Computed values

AM05 run on MoWSi4 (space group Cmmm) (remark: doubtful: it includes the strain energy of another functional's geometry) finished: energy of mixing from WSi2 and MoSi2 in the I4/mmm structure = -1.431 meV/atom